{"compound": "anatase titanium(IV) oxide", "space_group": "No. 141", "system": "vacant titanium site, charge 0, spin 1, about C1 symmetry, nucleus: Ti with 6 O at 1.77 to 2.47 Å, 3.36 Å from the atom with the most spin", "method": "DD-PBE0 on HSE06 geometries", "remark": "the state is in doubt", "isotropic HFCC of titanium-47 [MHz]": 0.01, "titanium-47 axial hyperfine parameter b, defined by A∥ = a + 2b [MHz]": -0.45, "⁴⁷Ti quadrupolar coupling constant [MHz]": 52.2, "net spin within the atom's Voronoi cell [electrons]": 0.004}